* La3CBi (Pnma), (100) surface, ending in La over La and C: r2SCAN+rVV10 electron work function 2.96 eV
* ZrNb5 (Cmmm), (001) surface, ending in ZrNb2 over 3 Nb: r2SCAN electron work function 4.32 eV
* (111) cubic LaNiSb surface (F-43m, no. 216), La-terminated, with Ni beneath: r2SCAN electron work function 2.35 eV
* Nb6SbTe (Pm-3), (110) surface, ending in 2 Nb over 2 Nb and 2 Nb: r2SCAN electron work function 3.55 eV
* (110) cubic V6SiSb surface (Pm-3, no. 200), V-terminated, with SiSb beneath: r2SCAN electron work function 3.65 eV
* ThAl3 (P63/mmc), (10-11) surface, ending in 2 Al over Th: r2SCAN electron work function 3.97 eV
* ullmannite-type PdSbS (P213), (210) surface, ending in S (out of Sb2S2) over half a plane of Pd, Sb2S (out of Sb2S2) and Pd: r2SCAN electron work function 5.18 eV
* (0001) hexagonal EuZnGe surface (P6_3/mmc, no. 194), Eu-terminated, with ZnGe beneath: r2SCAN electron work function 2.79 eV
* (010) orthorhombic Ti3NiIr2GaAl2 surface (Amm2, no. 38), terminated by a half layer of Al, with TiNiGa beneath: r2SCAN electron work function 4.33 eV
* La21Mn8C12Sb7 (Fm-3m), (111) surface, ending in 3 Mn over 3 C: r2SCAN electron work function 3.24 eV
* (131) orthorhombic Ba7Al4Ge9 surface (Fmm2, no. 42), Ba-terminated, with Ba and BaAlGe beneath: r2SCAN electron work function 2.34 eV
* (010) orthorhombic MnN surface (Pmmn, no. 59), N-terminated, with Mn beneath: r2SCAN electron work function 4.75 eV